Simulation summary

| Compound | Space group | System | Theory | Remark | Smallest-magnitude principal value of the ²⁷Al hyperfine tensor [MHz] | Intermediate-magnitude principal value of the ²⁷Al hyperfine tensor [MHz] | ²⁷Al principal hyperfine constant Aii (largest in magnitude) [MHz] |
|---|---|---|---|---|---|---|---|
| 2H-aluminum nitride | - | As on the Al site (AsAl), charge +1, spin 1/2, about Cs symmetry, nucleus: Al with 4 N at 1.87 to 1.89 Å, 1.88 Å from the atom with the most spin, mean of 2 alike | HSE06 hybrid DFT | this charge is never the stable one; the isotropic part lacks core polarization | -4.58 | -6.87 | -7.34 |
| alpha-Al2O3 | R-3c | Ge on Al's site, charge -2, spin 1/2, about C3 symmetry, nucleus: Al with 6 O at 1.86 to 1.97 Å, 3.21 Å from the atom with the most spin | HSE06 hybrid DFT | this charge is never the stable one; the isotropic part lacks core polarization | -2.61 | -4.26 | -4.26 |